r²SCAN predicts that BaO4RuSr in I4mm has a local magnetic moment on Ru of 1.10 μ_B.
r²SCAN gives CuVO3 in Im-3 a bulk/shear modulus ratio of 2.20, a longitudinal sound velocity vL of 8.24 km/s, a transverse sound velocity of 4.38 km/s, a Debye-averaged speed of sound of 4.90 km/s, a TD of 691 K and a minimum lattice contribution to the thermal conductivity of 2.1 W/(m K).